First-principles data

Within r2SCAN, Os2YSi2 (space group I4/mmm) is found to have an average phonon frequency of the Y atoms of 130 cm^-1, an average phonon frequency of the Os atoms of 144 cm^-1 and an average phonon frequency of the Si atoms of 367 cm^-1.
Within HSE06, Cu2MgTiSe4 (space group I-42m) is found to have an electronic contribution to the dielectric constant of 7.74, a refraction index of 2.78, a birefringence Δn of 0.231, a normal-incidence reflectance below the band gap of 0.222 and an electronic polarizability volume of 30.1 Å³ per formula unit.
rock-salt RbF (space group Fm-3m) was studied in r2SCAN, where its formation enthalpy equals -2.87 eV atom⁻¹. In the lab, it shows a formation enthalpy of -557.7 kJ/mol (B1, 298.15 K).
Na3BO3 (sodium orthoborate) (space group P21/c) was studied in r2SCAN, where its rms displacement of Na along the a axis at 298 K equals 0.107 angstrom, its rms vibrational amplitude of Na in the b direction at 298 K equals 0.114 angstrom, its r.m.s. amplitude of thermal vibration of Na along the c-axis at T = 298 K equals 0.119 angstrom, its rms displacement of B along the a axis at 298 K equals 0.086 angstrom, its rms vibrational amplitude of B in the b direction at 298 K equals 0.089 angstrom and its r.m.s. amplitude of thermal vibration of B along the c-axis at T = 298 K equals 0.091 angstrom.